With DFT (PBEsol), we obtain for AlFeO₃ [R3c, rhombohedral] (remark: not the ground state) a net magnetic moment of 1.00 μB/atom. Experimentally, AlFeO3 (orthorhombic, Pna21) has a saturation moment per atom of 0.08 μB (powder, approximate, spontaneous magnetization per Fe). With r2SCAN meta-GGA, we obtain for K₂MnO₂ [Ibam, orthorhombic] a net magnetic moment of 0.00 μB/atom. Calculations on Mn₂CoAgSb₂ [R3m, rhombohedral] with DFT (PBE) yield a net magnetic moment of 1.34 μB/atom. With AM05, we obtain for Fe₃NiB₂ [Fmm2, orthorhombic] a net magnetic moment of 0.91 μB/atom. With DFT (PBEsol), we obtain for PtPdNi2 [C2/m] (-1% uniaxial strain along [100]) a net magnetic moment of 0.51 μB/atom. With DFT (PBE), we obtain for FeNiSb₆ [C2/m, monoclinic] a net magnetic moment of 0.00 μB/atom. Calculations on AgNiPbO4 [Imma] with PBE+U yield a net magnetic moment of 0.14 μB/atom. Calculations on VCl₃ [R3̄, rhombohedral] with rev-vdW-DF2 yield a net magnetic moment of 0.50 μB/atom. With rev-vdW-DF2, we obtain for NaCuVO₄ [Cmcm, orthorhombic] a net magnetic moment of 0.15 μB/atom. With DFT (PBEsol), we obtain for Cu2CoSnS4 [Fmm2] (+1% uniaxial strain along [010]) a net magnetic moment of 0.00 μB/atom. With PBE+U, we obtain for Tl₆CoO₄ [P4₂/nmc, tetragonal] a net magnetic moment of 0.27 μB/atom. With r2SCAN meta-GGA, we obtain for half-Heusler TmNiSb a net magnetic moment of 0.62 μB/atom.